Calculated properties

* gas-phase dissociative electron attachment e⁻ + Ge(vinyl) → Ge⁻ + C2H3: B2GP-PLYP-D3(BJ)//ωB97X-D3(BJ) (remark: not checked against measurements) thermodynamic threshold energy at 0 K 1.90 eV
* the gas-phase dissociative electron attachment e⁻ + SiMe3(NHSiMe3) → SiMe2(NHSiMe3) + CH3⁻: PBE0-D3(BJ)//ωB97X-D3(BJ) (remark: not checked against measurements) thermodynamic threshold energy at 0 K 3.85 eV
* gas-phase ion-pair formation e⁻ + NEt → CH3CHN⁺ (rearranged) + H⁻ + e⁻, parent molecule: ethylnitrene: CCSD(T)//ωB97X-D3(BJ) (remark: not checked against measurements) thermodynamic threshold energy at 0 K 7.00 eV
* neutral F loss channel in DEA to gaseous CHF2CHF2 leaving CHF2CHF⁻ as a loosely bound complex, parent molecule: 1,1,2,2-tetrafluoroethane: ωB97M-V//ωB97X-D3(BJ) (remark: not checked against measurements) thermodynamic threshold energy at 0 K 3.23 eV